Simulation summary

GGA-PBE predicts that MoWRu4Co2 (space group P-6m2) (biaxial ε∥ = +2%, (0001) plane) has a net magnetic moment μ of 0.39 μB per atom.
DFT-LDA gives α-quartz GeO2 a computed minimum vertical band gap of 3.183 eV. Measurements on it find a band gap of 6.6 eV (hexagonal, quartz type).
MACE-MPA-0 (machine-learned potential) gives Ru2CoPdSi8 (space group P4mm) a formation energy of -0.33 eV atom⁻¹.
GGA-PBE predicts that B2 MnV has a K0 of 243 GPa.